Computed values

elemental silicon (Si), Tc substitutional (Tc_Si), charge 0, spin 1/2, about D2d symmetry, nucleus: Tc with 4 Si at 2.37 Å, part of the defect and with the most spin / PBEsol on HSE06 geometries (remark: not checked against measurements; another electronic state than HSE06's; not a gapped ground state in this method) / quadrupole coupling eQVzz/h of ⁹⁹Tc: -0.41 MHz